Simulation summary

Compound & Space group & System & Method & Density of states within about 0.4 eV of the Fermi level [states/eV per atom] \\
\hline
orthorhombic Zr$_{2}$CN & Pmmm, orthorhombic & O replacing N (ON), under +3% of biaxial strain in the (100) plane ({110} on the underlying cubic axes), 1 in 8 & r2SCAN & 0.256 \\